DFT results

compound	symmetry	method	volume [Å³ per atom]
KAlSe2	C2/c	DFT (r2SCAN)	30.1
YNi4ZnSn2	R-3m, #166	DFT (r2SCAN)	15.9